Q: What does HISS give for O on C's site with added H near the interface of nitrided SiO2 on the polar faces of 4H-SiC (3.3 Å into the 4H-SiC from interface 1, the Si face, (0001), of 4H-SiC against nitrided SiO2) (remark: one site in one model; not checked against measurements)?
A: The energy change on passivation with the atomic chemical potential set by H2 molecules and the Fermi level at the center of the 4H-SiC bandgap (negative if energy is released) is 0.18 eV.

Task: estimate the HISS result for an N dangling bond plus added H (two Si back-bonds) near the Si3N4/GaN polar-face interfaces (3.4 Å into the amorphous Si3N4 from interface 2, the N face, (000-1), of GaN against Si3N4) (remark: one site in one model; a lower structure may be missing; not checked against measurements).
Answer: passivation reaction energy relative to H2 molecules, with the Fermi level at GaN midgap (negative if exothermic) -2.25 eV